Calculated properties

Nb/Cu(111) (single adatom, B step, triangular microfacet) by r2SCAN+rVV10 (remark: the adatom is metastable, as it's lower once it enters or rearranges the surface; functionals disagree on its spin) -> first-neighbour Cu distance at the step foot 2.54 angstrom, qB at the foot of the step 0.81 e, Hirshfeld spin moment, absolute value, at the step's foot 2.08 μ_B